First-principles data

Q: What does DFT-PBEsol give for Al2PAs (space group #31)?
A: The K_0 is 79 GPa.

As measured, MoB (I41/amd) has a = 3.11, c = 16.95 Å (tetragonal) and a density of 8.77 g/cm³ (tetragonal, X-ray density).
Q: What does DFT-PBE give for molybdenum monoboride (space group #141)?
A: The lattice parameter a is 3.123 Å, the c-axis length is 17.00 Å, the D_calc is 8.554 g cm⁻³ and the nearest-neighbor distance averaged over all atoms is 2.094 Å.

Task: estimate the DFT (r2SCAN) result for Ti4Ta3VC8 (space group C2/m).
Answer: ΔH_f -0.91 eV/atom

Task: estimate the SevenNet-l3i5 (machine-learned potential) result for Cs2HfPAs (space group Immm) (remark: doubtful: it relaxed to a cell whose proportions differ from the given one's by over 8%; without LO-TO splitting).
Answer: highest Γ-point phonon frequency 326 cm⁻¹